v2-sregTM run on rutile VO2 (P42/mnm), Pb substituting for V, 1 in 8 finished: electronic density of states near the Fermi level (within about 0.4 eV) = 0.386 states/eV per atom, spin polarization near the Fermi level = 93.14 %, net spin magnetisation per cell = 7.001 μ_B, maximum spin magnetic moment on a single atom = 1.182 μ_B
LDA run on AgCu4 (I4/mmm), substitutional Ni impurity at the Cu site (next to 12 Cu), 1 of 20 replaced finished: electronic density of states near the Fermi level (within about 0.4 eV) = 0.320 states/eV per atom
SOGGA run on Pd3Pt3CoAl2 (Cm) finished: electronic density of states near the Fermi level (within about 0.4 eV) = 0.797 states/eV per atom, spin polarization near the Fermi level = -48.74 %, maximum spin magnetic moment on a single atom = 1.756 μ_B
r²SCAN+SOC run on Ba2PdAg3Sb4 (P-4m2), neutral Ba vacancy, 30-atom cell finished: electronic density of states near the Fermi level (within about 0.4 eV) = 0.442 states/eV per atom
HSE06 run on infinite-layer SrCuO2 (P4/mmm), substitutional Au impurity at the Cu site, 1 of 8 replaced finished: electronic density of states near the Fermi level (within about 0.4 eV) = 0.133 states/eV per atom
r2SCAN run on Sc4TiIr5 (P4/mmm), substitutional Zr impurity at the Ti site, 1 of 4 replaced finished: electronic density of states near the Fermi level (within about 0.4 eV) = 0.428 states/eV per atom
OFR2 run on BaNbP2O8 (P-3m1), Si substituting for P, 1 in 6 finished: electronic density of states near the Fermi level (within about 0.4 eV) = 0.336 states/eV per atom
SG4 run on MgYSc4 (P4/mmm) finished: electronic density of states near the Fermi level (within about 0.4 eV) = 1.635 states/eV per atom
r2SCAN run on Ti2Ir2In (P4/mbm), neutral In-on-Ir antisite defect, 40-atom host supercell finished: electronic density of states near the Fermi level (within about 0.4 eV) = 0.524 states/eV per atom
HSE06 run on Au5Ag4 (I4/mmm), substitutional Hg impurity at the Au site (next to 4 Ag and 8 Au), 1 of 15 replaced finished: electronic density of states near the Fermi level (within about 0.4 eV) = 0.270 states/eV per atom
HSEsol run on SrPtPd2As (C2/m) finished: electronic density of states near the Fermi level (within about 0.4 eV) = 0.353 states/eV per atom
r2SCAN run on In2BiTe (R-3m) finished: electronic density of states near the Fermi level (within about 0.4 eV) = 0.393 states/eV per atom
PBEsol run on MgPd5Ga2 (Fmmm) finished: electronic density of states near the Fermi level (within about 0.4 eV) = 0.357 states/eV per atom
HSE06 run on TiNb2Ru6Al3 (Immm) finished: electronic density of states near the Fermi level (within about 0.4 eV) = 0.375 states/eV per atom
r2SCAN run on Fe5Ir7 (Cmmm) (remark: not the ground state) finished: electronic density of states near the Fermi level (within about 0.4 eV) = 0.965 states/eV per atom, spin polarization near the Fermi level = -5.27 %, GH = 51.61 GPa, isotropic Young's modulus in the Voigt–Reuss–Hill (VRH) scheme = 144.9 GPa, maximum spin magnetic moment on a single atom = 3.099 μ_B, isotropic Poisson ratio (VRH) = 0.404
LDA+SOC run on Zr8C5N3 (R-3m), substitutional P impurity at the C site (site 1 of 3), doped with 20% phosphorus finished: electronic density of states near the Fermi level (within about 0.4 eV) = 0.280 states/eV per atom
HSE06 run on Ti2Mo2C3 (R-3m) finished: electronic density of states near the Fermi level (within about 0.4 eV) = 0.243 states/eV per atom
r²SCAN+SOC run on Ti2Ga5 (P4/mbm) finished: electronic density of states near the Fermi level (within about 0.4 eV) = 0.518 states/eV per atom
PBEsol run on Ba4GaGe7 (P-6m2) finished: electronic density of states near the Fermi level (within about 0.4 eV) = 0.530 states/eV per atom, ω_max(Γ) of the simulation cell = 218.9 1/cm
r2SCAN run on Au7CuIn2Sb2 (C2/m), neutral Cu-on-In antisite defect, 24-atom host supercell finished: electronic density of states near the Fermi level (within about 0.4 eV) = 0.413 states/eV per atom
optB86b-vdW run on Mo3Re2S10 (Cm), neutral Mo vacancy (site 1 of 3), 30-atom cell (remark: doubtful: the average over energy may be far from the value at the Fermi level itself, and can even change the other way) finished: electronic density of states near the Fermi level (within about 0.4 eV) = 0.287 states/eV per atom
PBEsol run on HfMn8Al3 (P3m1) finished: electronic density of states near the Fermi level (within about 0.4 eV) = 1.038 states/eV per atom, spin polarization near the Fermi level = 2.29 %, maximum spin magnetic moment on a single atom = 0.877 μ_B
HSE06 run on cubic Laves phase YbFe2, neutral Yb monovacancy, 24-atom host supercell (remark: doubtful) finished: electronic density of states near the Fermi level (within about 0.4 eV) = 0.557 states/eV per atom
r²SCAN-L run on BaZn2Si2 (I4/mmm), neutral O interstitial defect, 25-atom host supercell finished: electronic density of states near the Fermi level (within about 0.4 eV) = 0.225 states/eV per atom
HSE06 run on VCrPd6 (P4/mmm), substitutional Ag impurity at the Pd site (next to 4 Cr and 8 Pd), 1 of 24 replaced finished: electronic density of states near the Fermi level (within about 0.4 eV) = 0.468 states/eV per atom, spin polarization near the Fermi level = 27.71 %, net spin magnetisation per cell = 19.66 μ_B, maximum spin magnetic moment on a single atom = 3.627 μ_B
rev-vdW-DF2 run on V2Ir3Zn (P4/mmm) finished: electronic density of states near the Fermi level (within about 0.4 eV) = 0.861 states/eV per atom
optB88-vdW run on Y5SnS4 (I4/m), substitutional Se impurity at the S site, 1 of 12 replaced finished: electronic density of states near the Fermi level (within about 0.4 eV) = 0.400 states/eV per atom
HISS run on NbC (P63/mmc), Ta substituting for Nb (site 1 of 2), 1 in 24 finished: electronic density of states near the Fermi level (within about 0.4 eV) = 0.305 states/eV per atom
PBEsol run on CrMnCoSi (F-43m), neutral Mn-on-Si antisite defect, 32-atom host supercell (remark: doubtful) finished: electronic density of states near the Fermi level (within about 0.4 eV) = 0.560 states/eV per atom, spin polarization near the Fermi level = 51.34 %, net spin magnetisation per cell = 18.96 μ_B, maximum spin magnetic moment on a single atom = 2.730 μ_B
PBEsol run on MoPt4Ni3 (C2/m), neutral Pt-on-Ni antisite (next to 4 Ni and 8 Pt), 32-atom cell (remark: doubtful: it relaxed to a cell whose proportions differ from the given one's by over 8%) finished: electronic density of states near the Fermi level (within about 0.4 eV) = 1.304 states/eV per atom, spin polarization near the Fermi level = -6.89 %, net spin magnetisation per cell = 1.822 μ_B, maximum spin magnetic moment on a single atom = 0.260 μ_B
WC run on divanadium phosphide (Pnma), substitutional Nb impurity at the vanadium site (13-fold site), doped with 12.5% niobium finished: electronic density of states near the Fermi level (within about 0.4 eV) = 0.806 states/eV per atom
r²SCAN+SOC run on Cs2NbClI5 (I4mm), substitutional K impurity at the Cs site, doped with 12.5% potassium finished: electronic density of states near the Fermi level (within about 0.4 eV) = 0.733 states/eV per atom